compound, symmetry, case, theory, result, experimental value
zinc-blende HfC, F-43m, +2.4% uniaxial strain along [111], PW91, lowest zone-center optical phonon frequency (negative if imaginary) 532.8 cm-1, -
ZnHgSeTe, #160, -, PBE+D3(BJ), lowest zone-center optical phonon frequency (negative if imaginary) 12.63 cm-1, -
1T-TiSe2, #164, +2% biaxial strain in the (0001) plane, PBE+D3(BJ), lowest zone-center optical phonon frequency (negative if imaginary) 139.6 cm-1, -
ZB InP, -, +1% biaxial strain in the (001) plane, DFT-PBE, lowest zone-center optical phonon frequency (negative if imaginary) 278.4 cm-1, -
wurtzite AlN, #186, -, DFT (LDA), "lowest zone-center optical phonon frequency (negative if imaginary) 239.5 cm-1; relative permittivity εr (electronic contribution, averaged over directions) 4.511; static refractive index n(0) averaged over directions 2.124; optical anisotropy Δn (ne − no) 0.052", "electronic permittivity 4.6, refractive index 2.15 (infrared)"
HfSiTe, -, two-dimensional (2D) nanosheet, PET-MAD-S 1.6 (machine-learned potential), lowest zone-center optical phonon frequency (negative if imaginary) 58.63 cm-1, -
In2GaAl3N6, P3m1, at 10 GPa, DFT-PBE, lowest zone-center optical phonon frequency (negative if imaginary) 53.65 cm-1, -
Zn4S3Te, P3m1, -, Stillinger-Weber (force field), lowest zone-center optical phonon frequency (negative if imaginary) 55.16 cm-1, -
Fe7W, #229, -, MACE-MPA-0 (machine-learned potential), lowest zone-center optical phonon frequency (negative if imaginary) 129.4 cm-1, -
Ge7C, #215, -, DFT-PBEsol, lowest zone-center optical phonon frequency (negative if imaginary) 90.99 cm-1, -
Ti2InC MAX phase, -, -, CHGNet 0.3.0 (machine-learned potential), lowest zone-center optical phonon frequency (negative if imaginary) 42.36 cm-1, -
LuGaO3, P63/mmc, "-3.6% uniaxial strain along [1-100], other dimensions held", MACE-MPA-0+D3(BJ) (machine-learned potential), lowest zone-center optical phonon frequency (negative if imaginary) 73.94 cm-1, -
TiMoRe2, #225, "-3% biaxial strain in the (110) plane, other dimensions held", DFT-PBE, lowest zone-center optical phonon frequency (negative if imaginary) 186.3 cm-1, -
Pb2SeTe, R-3m, -, DFT (r2SCAN), lowest zone-center optical phonon frequency (negative if imaginary) 23.46 cm-1, -
Ti, P6/mmm, +1% uniaxial strain along [11-20], DFT-PBE, lowest zone-center optical phonon frequency (negative if imaginary) 136.5 cm-1, -
TiTaCo2Al8, #44, -, PET-OMat-S (machine-learned potential), lowest zone-center optical phonon frequency (negative if imaginary) 63.59 cm-1, -